{"formula": "OsNb15N20", "sg": "Cm", "xc": "r2SCAN", "density [g/cm³]": 7.67, "energy above competing phases [meV/atom]": 82, "cohesive energy [eV/atom]": 6.67, "states at Fermi level [per eV per atom]": 0.19}
{"formula": "Hf3Se2", "sg": "P-3m1, trigonal", "xc": "r2SCAN", "density [g/cm³]": 9.49, "energy above competing phases [meV/atom]": 446, "cohesive energy [eV/atom]": 5.52, "states at Fermi level [per eV per atom]": 0.69}
{"formula": "Li2Pb2S3", "sg": "R-3m", "xc": "r2SCAN+rVV10", "density [g/cm³]": 5.70, "energy above competing phases [meV/atom]": 25, "cohesive energy [eV/atom]": 3.67}
{"formula": "Hf7Au10", "sg": "Cmce", "xc": "r2SCAN", "density [g/cm³]": 16.65, "energy above competing phases [meV/atom]": -1, "cohesive energy [eV/atom]": 5.24, "states at Fermi level [per eV per atom]": 0.16}
{"formula": "half-Heusler CePtBi", "xc": "r2SCAN", "density [g/cm³]": 11.16, "energy above competing phases [meV/atom]": -85, "cohesive energy [eV/atom]": 5.10}
{"formula": "In24TaV7O56", "sg": "Fmm2", "xc": "r2SCAN", "density [g/cm³]": 6.55, "energy above competing phases [meV/atom]": 72, "cohesive energy [eV/atom]": 4.96}
{"formula": "Cu7Au", "sg": "P4/mmm, tetragonal", "xc": "r2SCAN+rVV10", "density [g/cm³]": 11.02, "energy above competing phases [meV/atom]": 10, "cohesive energy [eV/atom]": 4.10, "states at Fermi level [per eV per atom]": 0.29}
{"formula": "AgGe2Te3", "sg": "Immm, orthorhombic", "xc": "r2SCAN+rVV10", "density [g/cm³]": 6.97, "energy above competing phases [meV/atom]": 24, "cohesive energy [eV/atom]": 3.16, "states at Fermi level [per eV per atom]": 0.41}
{"formula": "In26AsN27", "sg": "F-43m, cubic", "xc": "r2SCANh", "density [g/cm³]": 6.87, "energy above competing phases [meV/atom]": 61}
{"formula": "Na6Zn4O6(O2)", "sg": "P-1, triclinic", "xc": "r2SCAN+rVV10", "density [g/cm³]": 3.76, "energy above competing phases [meV/atom]": 70, "cohesive energy [eV/atom]": 3.47}
{"formula": "Ta2N", "sg": "P-31m", "experiment": "Ta2N (P63/mmc): density = 15.6 g/cm³ (300 K, bulk material), cohesive energy = 7.98 eV per atom (atomization enthalpy at 298 K, thermochemical cycle)", "xc": "r2SCAN+rVV10", "density [g/cm³]": 15.77, "energy above competing phases [meV/atom]": -115, "cohesive energy [eV/atom]": 8.25, "states at Fermi level [per eV per atom]": 0.29}
{"formula": "antiperovskite Mn3InN", "xc": "r2SCAN", "density [g/cm³]": 7.09, "energy above competing phases [meV/atom]": -16, "cohesive energy [eV/atom]": 3.71, "states at Fermi level [per eV per atom]": 0.52}